Calculated properties

Task: estimate the r2SCAN meta-GGA result for Ca2HfZrO6 (P4/mmm).
Answer: average volume per atom 13.8 Å³ per atom

Q: What does DFT-LDA give for Ge4Si (C2/m)?
A: The average volume per atom is 21.3 Å³ per atom.

Task: estimate the r2SCAN meta-GGA result for Sr2RuSnO6 (P4/mmm).
Answer: average volume per atom 12.9 Å³ per atom

Q: What does DFT-LDA give for Mo2SSe3 (P-3m1) (+1.5% isotropic strain within the (0001) plane)?
A: The average volume per atom is 19.4 Å³ per atom.